Simulation summary

An O atom (bonded to 2 In and 2 Zn; 3.78 Å from the defect) at interstitial H (charge +1; as a hydroxyl; nearest metals Ga at 2.4 Å, Zn at 2.4 Å, In at 3.1 Å, Ga at 3.3 Å and Ga at 3.3 Å) in low-density a-InGaZnO₄ (ρ = 5.24 g/cm³) was studied in DFT (r2SCAN) (remark: not checked against measurements; a learned potential made the glass; without the cell's charged background, about 0.2 eV higher per unit of positive charge; with the core hole its sign may differ), where its initial-state ΔBE(O 1s) vs. the O mean in the defect-free film equals 0.15 eV and its O 1s BE shift (initial state only, same atom, defective minus pristine) equals -0.01 eV.